DFT results

At the PBEsol level, AlIn2P3 in P6_322 (remark: doubtful: the cell and its end members may not have kept one structure) shows a mixing energy relative to AlP and InP in the P63/mmc structure of 68.12 meV per atom.

According to PBEsol, AlIn5P6 in P-31m (remark: doubtful: the cell and its end members may not have kept one structure) has a mixing energy relative to AlP and InP in the P63/mmc structure of 28.73 meV per atom.